Calculated properties

FeRh6Pt (P4/mmm), gold on the iron site, 1 in 4 / DFT (PBEsol) / substitution energy 0.83 eV
Au2In3Sn (P-4m2), neutral indium vacancy defect (site 3 of 3), 24-atom cell, from the pure elements / HSE06 hybrid DFT (remark: doubtful: it includes the strain energy of another functional's geometry) / energy of formation 0.85 eV
BSiGeP (P-4) / DFT (PBEsol) / theoretical band gap E_g 0.21 eV
(100)-oriented Pd4Ge surface (Cmmm), 8.0 Å film / r2SCAN meta-GGA / theoretical band gap E_g 0.00 eV
RuB (P-6m2), Bi substituting for Ru, 1 in 18 / r2SCAN meta-GGA / substitution energy 6.82 eV
(100)-oriented Rb2PBr5 surface (I4mm), 7.7 Å film / mBEEF / theoretical smallest direct gap 3.296 eV
CdHg3SeTe3 (Amm2), neutral selenium self-interstitial, 32-atom cell, from the pure elements / HSE06 hybrid DFT (remark: doubtful: it includes the strain energy of another functional's geometry) / energy of formation 1.37 eV
Yb2Pd5Pt (I4/mmm) / DFT-LDA / heat of formation -0.81 eV per atom
TiNbMo14 (Cmmm) / vdW-DF3-opt2 / electronic density of states near the Fermi level (within about 0.4 eV) 0.583 states/eV per atom
Co2PtNi9 (P-3m1) / HSE06 hybrid DFT / theoretical band gap E_g 0.00 eV
CaAuInGa (Cmc21), (010) surface, 5.3 Å film / r2SCAN meta-GGA / electronic density of states near the Fermi level (within about 0.2 eV) 0.623 states/eV per atom
Ag4Zn3 (P6/mmm) / PET-MAD-S 1.6 (machine-learned potential) / B_0 82 GPa